* (010)-oriented Na₂LiRh₃O₆ surface (C2/m), thickness t = 4.7 Å: r2SCAN average nearest-neighbor distance 2.064 Å, height difference between the highest and lowest nuclei in the film 3.468 Å, minimum interatomic distance 1.974 Å
* indium (In) (Im3̄m), (110) surface plane, thickness t = 13.2 Å: PBEsol average nearest-neighbor distance 3.181 Å, height difference between the highest and lowest nuclei in the film 10.34 Å, minimum interatomic distance 3.163 Å